DFT results

Formula & Space group & System & Theory & Result \\
\hline
orthorhombic AlPdPt & Pnma, no. 62 & substitutional Zn impurity at the Al site (Zn$_{\mathrm{Al}}$), substituted fraction x = 1/8 & r2SCAN & a-axis lattice constant 5.410 Å; b-axis lattice constant 4.080 Å; c-axis lattice parameter 7.857 Å; average distance from the dopant site to its 10 nearest neighbors 2.683 Å; per-atom volume change ΔV/V$_{0}$ -0.018 % \\
La2AgGa2 & P4/mbm & (100) surface, 7.1 Å film & PBEsol & work function Φ 3.01 eV \\
orthorhombic MnYGe & Pnma, no. 62 & substitutional Mo impurity at the Mn site (Mo$_{\mathrm{Mn}}$), substituted fraction x = 1/8 & MS1 & density of electronic states g(E) within roughly 0.4 eV on either side of the Fermi level 0.650 states/eV per atom; spin polarization near the Fermi level -6.45 %; net spin magnetization integrated over the cell 2.909 μB; largest local magnetic moment (spin contribution) 3.610 μB \\
monoclinic NbTaO$_{5}$ & Pm, no. 6 & neutral Li at an interstitial site (Li$_{\mathrm{i}}$), pure-element reservoirs, 28-atom supercell & PBEsol & energy of formation -1.85 eV \\